| compound | system | method | Zr-Cl distance at the transition state (a bond that the reaction forms) [Å] | O-H distance at the transition state (a bond that the reaction forms) [Å] | chlorine–hydrogen separation in the transition state for the bond that breaks [Å] | ν_imag(TS) (lower bound) [cm-1] |
|---|---|---|---|---|---|---|
| OH-terminated SiO2(101) (α-cristobalite, single silanols, 4.9 OH nm⁻²) | etch step (*O)2ZrF2 + HCl(g) → (*O)ZrClF2···*OH (HCl adding across the Zr-O back bond; once the site has reacted with 1 HF; Zr in place of the reacting Si atom; the site also has a dative bond to *OH), simulation box with 1.63 nm² in-plane area | r²SCAN+rVV10 | 2.78 | 1.38 | 1.44 | 374 |